Formula, Case, Method, Remark, Stable charge state for EF from EV to EC in GaN [e]
substitutional O on the N site near the interface of Si3N4 on the polar faces of GaN, "1.4 Å into the GaN from interface 1, the Ga face, (0001), of GaN against Si3N4", TASK, one site in one model; shallow levels aren't counted, 1